Simulation summary

We ran PBEsol on a W$_{2}$RuNi(1 0 0) slab in I4/mmm, #139 (3.8 Å thick layer) and found that its near-Fermi-level density of states (DOS, window half-width ≈ 0.2 eV) is 0.980 states/eV per atom.
When the (010) surface of WP2 in C2/m (9.4 Å film) is calculated with SOGGA, the near-Fermi-level density of states (DOS, window half-width ≈ 0.2 eV) is 0.458 states/eV per atom.